DFT results

r2SCAN run on BaNiRhGe2 [I-4m2] finished: n(Ba 5p) per atom summed over filled states = 6.0, occupied Ba 5p band center relative to the Fermi level = -14.04 eV, n(Ni 3d) per atom summed over filled states = 8.9, occupied Ni 3d band center relative to the Fermi level = -2.24 eV, n(Rh 4d) per atom summed over filled states = 8.4, occupied Rh 4d band center relative to the Fermi level = -3.21 eV